DFT results

Task: estimate the PBE+D3(BJ) result for V_Si^{0} (site 1 of 2) in Si4C3Ge [No. 186] (32-atom supercell) (remark: doubtful: the moment doesn't fit the electron count, so bands are partly filled on this k-mesh).
Answer: calculated gap between filled and empty levels 0.000 eV